DFT results

Pbca-phase ZrO2:Mo (Mo on 6.25% of cation sites) with compensating cation vacancies on 3.12% of cation sites, fully relaxed, single Zr29Mo2O64 SQS
functional: r2SCAN+rVV10
remark: not checked against measurements
shortest pseudocubic lattice parameter: 5.010 angstrom
median of the three pseudocubic lattice parameters: 5.073 angstrom
longest edge of the pseudocubic cell: 5.247 angstrom